DFT results

WC predicts that a 2D sheet of W2MoTeS3Se2 (remark: doubtful) has an ionisation energy of 5.11 eV.
GGA-PBEsol predicts that schafarzikite-type NiSb2O4 (remark: not the ground state) has a maximum atom-resolved spin moment of 1.528 μB.
r²SCAN gives SiGe (space group P2_1) an avg. distance from Ge to its 4 NNs of 2.444 Å and an avg. distance from Si to its 4 NNs of 2.419 Å.
TPSS gives the (0 1 0) surface of beta-Li5AlO4 (12.8 Å slab) (remark: doubtful: it includes the strain energy of another functional's geometry) a surface energy per unit area of 0.95 J/m^2.